* GeF₃-OSi(OH)₃ cluster (model of a silicate of Ge) at the second transition state of aqueous Ge-O cleavage by H₃PO₄, 3 further explicit waters, etchant at 1 mol/L, associative path; at this point: H transfer: ωB97M-V/SMD//B3LYP-D4 Ge-O WBO (bond to leaving group) 0.75, IAO net charge q(Ge) of the central atom 1.92 e, partial charge on the leaving oxygen from intrinsic atomic orbital analysis -0.97 e
* first transition state in the aqueous cleavage of the Ge-O bond of Ge(OH)3-OSiH3 (a cluster model of SiGe's oxide) by HF2⁻, 1 further explicit water, etchant at 1 mol/L, associative path; at this point: Ge-F forms: ωB97M-V/SMD//B3LYP-D4 Ge-O WBO (bond to leaving group) 0.67, IAO net charge q(Ge) of the central atom 1.75 e, partial charge on the leaving oxygen from intrinsic atomic orbital analysis -1.00 e, Ge-F WBO (bond being formed) 0.17
* first transition state in the aqueous cleavage of the Ge-O bond of Ge(OH)3-OSiH3 (a cluster model of SiGe's oxide) by OH⁻, 2 further explicit waters, etchant at 1 mol/L, associative path; at this point: Ge-O forms and H transfer: ωB97M-V/SMD//B3LYP-D4 Ge-O WBO (bond to leaving group) 0.63, IAO net charge q(Ge) of the central atom 1.72 e, partial charge on the leaving oxygen from intrinsic atomic orbital analysis -1.01 e, Ge-O WBO (bond being formed) 0.26
* intermediate state in Ge-O bond cleavage by F⁻(aq) in GeO₂ modeled as the cluster Ge(OH)₃-OGe(OH)₃, no further explicit waters, etchant at 1 mol/L, associative path; at this point: adduct: ωB97M-V/SMD//B3LYP-D4 Ge-O WBO (bond to leaving group) 0.56, IAO net charge q(Ge) of the central atom 1.75 e, partial charge on the leaving oxygen from intrinsic atomic orbital analysis -0.98 e, Ge-F Wiberg bond order (new bond) 0.47
* TS1 for Ge-O hydrolysis of Ge(OGeH₃)₂(OH)-OGeH₃ (GeO₂ cluster model) in water, 3 further explicit waters, in pure water, associative path; at this point: Ge-O forms and 2 H transfers: ωB97M-V/SMD//B3LYP-D4 Ge-O WBO (bond to leaving group) 0.68, IAO net charge q(Ge) of the central atom 1.69 e, partial charge on the leaving oxygen from intrinsic atomic orbital analysis -0.92 e, Ge-O WBO (bond being formed) 0.56
* fourth transition state in the aqueous cleavage of the Ge-O bond of Ge(OH)F2-OSiH3 (a cluster model of SiGe's oxide) by F⁻, 3 further explicit waters, etchant at 1 mol/L, associative path; at this point: H transfer: ωB97M-V/SMD//B3LYP-D4 Ge-O WBO (bond to leaving group) 0.46, IAO net charge q(Ge) of the central atom 1.77 e, partial charge on the leaving oxygen from intrinsic atomic orbital analysis -0.92 e
* third intermediate in the aqueous cleavage of the Ge-O bond of Ge(GeH3)(OH)2-OGeH3 (a cluster model of germanium's native oxide) by HF, 3 further explicit waters, etchant at 1 mol/L, associative path; at this point: adduct: ωB97M-V/SMD//B3LYP-D4 Ge-O WBO (bond to leaving group) 0.36, IAO net charge q(Ge) of the central atom 1.36 e, partial charge on the leaving oxygen from intrinsic atomic orbital analysis -0.80 e, Ge-F Wiberg bond order (new bond) 0.47
* fifth transition state in the aqueous cleavage of the Ge-O bond of Ge(OH)F2-OSiH3 (a cluster model of SiGe's oxide) by H2O2 (keeping its O-O bond), 3 further explicit waters, etchant at 1 mol/L, associative path; at this point: Ge-O breaks: ωB97M-V/SMD//B3LYP-D4 Ge-O WBO (bond to leaving group) 0.09, IAO net charge q(Ge) of the central atom 1.79 e, partial charge on the leaving oxygen from intrinsic atomic orbital analysis -0.88 e
* first intermediate in the aqueous cleavage of the Ge-O bond of Ge(SiH₃)₃-OH (a cluster model of SiGe) by F⁻, 3 further explicit waters, etchant at 1 mol/L, associative path; at this point: adduct: ωB97M-V/SMD//B3LYP-D4 Ge-O WBO (bond to leaving group) 0.54, IAO net charge q(Ge) of the central atom 0.33 e, partial charge on the leaving oxygen from intrinsic atomic orbital analysis -0.84 e, Ge-F Wiberg bond order (new bond) 0.18